According to DD-r2SCAN, an arsenic–nitrogen defect pair (As_Si–N_C) in 4H-silicon carbide (energetically preferred configuration in each charge state) (remark: not checked against measurements) has a minimum principal component of the elastic dipole tensor for q = 0 (positive = expansive) of 0.0 eV, an intermediate eigenvalue of the elastic dipole tensor in charge state 0 (positive for lattice expansion) of 1.5 eV and a largest principal value of the elastic dipole tensor in charge state 0 (positive for lattice expansion) of 22.2 eV.
At the DFT (r2SCAN) level, Mg on Hf's site next to Ta on Hf's site in monoclinic HfO2 (P21/c) (in its lowest form at each charge) (remark: the pair may not be bound; the supercell may bias an open shell's anisotropy; not checked against measurements) shows a lowest principal elastic dipole moment at charge -3 and E_F = E_v (positive sign: defect expands the lattice) of -2.8 eV, an elastic dipole tensor, middle principal component, q = -3, E_F at VBM, positive if the defect expands the lattice of 2.2 eV and a highest principal component of the elastic dipole tensor, P_max (charge state -3, Fermi level at the valence band maximum, positive for expansion of the host) of 13.2 eV.
At the HSEsol level, aluminum-site lanthanum in α-alumina (energetically preferred configuration in each charge state) (remark: the supercell may bias an open shell's anisotropy; not checked against measurements) shows a lowest principal elastic dipole moment at charge +1 and E_F = E_v (positive sign: defect expands the lattice) of 27.1 eV, an elastic dipole tensor, middle principal component, q = +1, E_F at VBM, positive if the defect expands the lattice of 28.5 eV and a highest principal component of the elastic dipole tensor, P_max (charge state +1, Fermi level at the valence band maximum, positive for expansion of the host) of 33.4 eV.
According to DD-r2SCAN, a boron–magnesium defect pair (B_Si–Mg_Si) in α-quartz silica (#154) (energetically preferred configuration in each charge state) (remark: the supercell may bias an open shell's anisotropy; not checked against measurements) has a minimum principal component of the elastic dipole tensor for q = 0 (positive = expansive) of -8.1 eV, an intermediate eigenvalue of the elastic dipole tensor in charge state 0 (positive for lattice expansion) of 0.2 eV and a largest principal value of the elastic dipole tensor in charge state 0 (positive for lattice expansion) of 7.2 eV.